DFT results

Compound	Space group	Functional	Remark	Lowest optical phonon at the zone centre (negative if imaginary) [cm⁻¹]
AuZr₂C	Cmcm	PET-OMat-S (machine-learned potential)	-	48.46
PtTa	Pmma	PET-OMat-S (machine-learned potential)	-	45.70
Ni₉Pt₂Mn	P-3m1	GGA-PBEsol	-	89.22
ZrBaP₂	R-3m	PET-OMAD-S (machine-learned potential)	-	96.11
Ni₂CoMn	I4/mmm	MEAM (force field)	-	197.3
CoAg2Al2	R3m	MACE-MPA-0 (machine-learned potential)	-	45.95
AlAuTa₂	P4mm	GGA-PBEsol	-	64.58
LaInZnTe3	P21/m	PET-MAD-S 1.6 (machine-learned potential)	-	23.72
Zn₂AgAu₂Sr	P-3m1	SevenNet-l3i5 (machine-learned potential)	-	38.31
Al₂Cu₄AgNi	R3m	SevenNet-0 (machine-learned potential)	-	51.92
Mg3Ir2RhGa3	P-62m	GGA-PBEsol	-	74.66
W5Mo3	R32	MACE-MPA-0 (machine-learned potential)	-	78.10
Al₃Ga₂N₅	C2/m	GGA-PBEsol	-	202.1
AlAu₅Pd₆	Immm	GGA-PBEsol	-	58.94
PtRh₄Ti₅	P4/mmm	GGA-PBEsol	-	43.53
CoSc₅	C2/m	PET-OMat-S (machine-learned potential)	-	101.5
GaInV₄C₂	P-6m2	GGA-PBEsol	-	78.54
Sn₃Ni₃Au	Cm	PET-OMat-S (machine-learned potential)	-	67.91
SnFe₅	C2/m	PET-OMat-S (machine-learned potential)	-	124.0
Al₅Mn	P6₃22	PET-OMat-S (machine-learned potential)	-	134.0
Ru₃Sc₃Ge₂Si	P-62m	GGA-PBEsol	-	133.0
MoWSiGe₃	Cm	GGA-PBEsol	-	125.7
MnCoZn2	I4/mmm	SevenNet-l3i5 (machine-learned potential)	doubtful: it relaxed to a cell whose proportions differ from the given one's by over 8%	146.7
NiPdCo₃Fe₅	P4mm	r²SCAN	doubtful: it relaxed to a cell whose proportions differ from the given one's by over 8%	75.70
Sn₂HfSiO₈	Immm	GGA-PBEsol	-	62.75
Nb₃As₂P	Imm2	MACE-MPA-0 (machine-learned potential)	-	103.2
AlLa₂Si	P2₁/m	GGA-PBEsol	-	69.88
ZnSc₆Se₅	C2/m	GGA-PBEsol	-	90.93
Cu2SnBr6	R-3	PET-OMAD-S+D3(BJ) (machine-learned potential)	-	38.58
Ta11Ru	Immm	GGA-PBEsol	-	93.40
PtRhW	Imm2	PET-OMat-S (machine-learned potential)	-	110.1
IrPt8	I4/mmm	GGA-PBEsol	-	102.4